Calculated properties

Compound, Space group, System, Theory, Electronic density of states near the Fermi level (within about 0.4 eV) [states/eV per atom]
ScZn₂Ge, P4/mmm, "silicon on the germanium site (Si(Ge)), sublattice concentration 1/8", DFT-LDA, 0.311
Ta3MoS7Se, R3m, -, r²SCAN+D3(BJ), 0.488